Simulation summary

Compound  System  Theory  Remark  Result
aminated m-HfO2(001) with 3.8 bridging NH2/nm² and 3.8 bridging OH/nm²  reaction Mo(CO)6 → Mo(CO)5* + CO, 1.06 nm² cell, gas at 10 Pa  transition-state theory on HSE06-D3(BJ)//r²SCAN+rVV10  r2SCAN+rVV10 missed its lab check on sticking probabilities; the slab has a lower form  lg(r_net / s⁻¹) per site, competing pathways excluded, T = 150 °C -7.6; lg(r_net / s⁻¹) per site, competing pathways excluded, T = 250 °C -6.2; lg(r_net / s⁻¹) per site, competing pathways excluded, T = 350 °C -5.2; lg(r_net / s⁻¹) per site, competing pathways excluded, T = 450 °C -4.4
Cu (111), bare  reaction HfCp2Me2 → C12H15Hf* + H* (by C-H scission; HfCp2Me2 = bis(cyclopentadienyl)dimethylhafnium), 0.88 nm² cell, gas at 10 Pa  transition-state theory on rev-vdW-DF2//r²SCAN+rVV10  this method missed its lab check on sticking probabilities; assumes that the H is carried off  lg(r_net / s⁻¹) per site, competing pathways excluded, T = 150 °C -6.4; lg(r_net / s⁻¹) per site, competing pathways excluded, T = 250 °C -5.3; lg(r_net / s⁻¹) per site, competing pathways excluded, T = 350 °C -4.5; lg(r_net / s⁻¹) per site, competing pathways excluded, T = 450 °C -3.9
Ru (0001), bare  reaction Ru(acac)3 → Ru(acac)2* + acac* (Ru(acac)3 = tris(acetylacetonato)ruthenium) at a full inhibitor layer of acetic acid (bound by AcOH → C2H3O2* + ½ H2; 7.6 per nm²), less one molecule per cell,, 1.57 nm² cell, gas at 10 Pa  transition-state theory on r²SCAN+rVV10  not checked against measurements; a surface atom is drawn up, over an unknown barrier; from a constrained structure, not a true saddle; the final products' energy is unknown; with estimated vibrations  lg(r_net / s⁻¹) per site, competing pathways excluded, T = 150 °C -69.0; lg(r_net / s⁻¹) per site, competing pathways excluded, T = 250 °C -57.2; lg(r_net / s⁻¹) per site, competing pathways excluded, T = 350 °C -49.2
bare TiN(100) slab  reaction [C4H9S]* + NiCp2 → C5H5* + [C4H9S]Ni(C5H5) (NiCp2 = bis(cyclopentadienyl)nickel) at a full inhibitor layer of butanethiol (bound by BuSH → C4H9S* + ½ H2; 5.6 per nm²), 1.78 nm² cell, gas at 10 Pa  transition-state theory on r²SCAN+rVV10  not checked against measurements; from a constrained structure, not a true saddle; the final products' energy is unknown; the reference layer relaxed to a lower form; with estimated vibrations  lg(r_net / s⁻¹) per site, competing pathways excluded, T = 150 °C -59.8; lg(r_net / s⁻¹) per site, competing pathways excluded, T = 250 °C -48.3; lg(r_net / s⁻¹) per site, competing pathways excluded, T = 350 °C -40.5
amorphous SiO2 with 4.1 OH per nm²  reaction [C2H3O2]* + Mo(PhEt)2 → [C2H3O2]Mo(PhEt)* + PhEt (Mo(PhEt)2 = bis(ethylbenzene)molybdenum) at a full inhibitor layer of acetic acid (bound by AcOH + OH* → C2H3O2* + H2O; 3.4 per nm²), less one molecule per cell,, 1.45 nm² cell, gas at 10 Pa  transition-state theory on HSE06-D3(BJ)//r²SCAN+rVV10  not checked against measurements; a structure isn't fully relaxed; from a constrained structure, not a true saddle; one patch of a glass that a learned potential made; the constraint may raise the top; the products lie above the transition state; the separated products may be too high; the slab has a lower form; with estimated vibrations  lg(r_net / s⁻¹) per site, competing pathways excluded, T = 150 °C -17.9; lg(r_net / s⁻¹) per site, competing pathways excluded, T = 250 °C -13.8; lg(r_net / s⁻¹) per site, competing pathways excluded, T = 350 °C -11.5
W (110), bare  reaction Hf(MeCp)2Me(OMe) → C14H19HfO* + H* (by C-H scission; Hf(MeCp)2Me(OMe) = methoxo(methyl)bis(methylcyclopentadienyl)hafnium) at a full inhibitor layer of butanethiol (bound by BuSH → C4H9S* + ½ H2; 6.1 per nm²), 1.48 nm² cell, gas at 10 Pa  transition-state theory on optB88-vdW//r²SCAN+rVV10  not checked against measurements; from a constrained structure, not a true saddle; the final products' energy is unknown; with estimated vibrations  lg(r_net / s⁻¹) per site, competing pathways excluded, T = 150 °C -88.2; lg(r_net / s⁻¹) per site, competing pathways excluded, T = 250 °C -72.2; lg(r_net / s⁻¹) per site, competing pathways excluded, T = 350 °C -61.3